HSE06 gives N replacing O in the TiN(001)/m-HfO2(010)/TiN(001) MIM stack (interface 1, m-HfO2 side, 4.3 Å from the electrode's surface plane, site bonded to 3 Hf, 9.4×10¹³ /cm²) (remark: one site in one model; includes another atom's leaving its site) an electron transfer to the electrode from the defect (QTAIM/Bader), number of electrons of -0.50, a d_min of the N atom (bond to Hf) of 2.09 Å and an atoms-in-molecules (AIM) net charge on the nitrogen atom of -1.81 e. HSE06 gives interstitial H in a stack of monoclinic HfO2(010) between Mo(110) electrodes with 5.6 more O per nm² (defect in the m-HfO2 layer, 4.1 Å away from the electrode's terminating plane at interface 1, at a density of 9.4 × 10¹³ cm⁻²) (remark: one site in one model; the defect moves or rebonds away from this site) an electron transfer to the electrode from the defect (QTAIM/Bader), number of electrons of -0.41, a d_min of the H atom (bond to Hf) of 2.12 Å and an atoms-in-molecules (AIM) net charge on the hydrogen atom of -0.62 e. GGA-PBEsol gives Cl replacing O in amorphous HfO2 between platinum (111) electrodes (2.1 Å from the outermost electrode layer at interface 1, site with 2 Hf + 1 Pt nearest neighbours, areal density 9.9×10¹³ cm⁻²) (remark: one site in one model; includes another atom's leaving its site) an electron transfer to the electrode from the defect (QTAIM/Bader), number of electrons of 0.39 and an atoms-in-molecules (AIM) net charge on the chlorine atom of -0.52 e. GGA-PBEsol predicts that N on O's site in a stack of amorphous Ta2O5 between TiN(001) electrodes with 5.2 more O per nm² (2.0 Å from the electrode's outer plane at interface 1, at a site bonded to 1 Ta + 1 Ti, 8.6×10¹³ per cm²) (remark: one site in one model) has an electron transfer to the electrode from the defect (QTAIM/Bader), number of electrons of -0.18 and an atoms-in-molecules (AIM) net charge on the nitrogen atom of -1.22 e.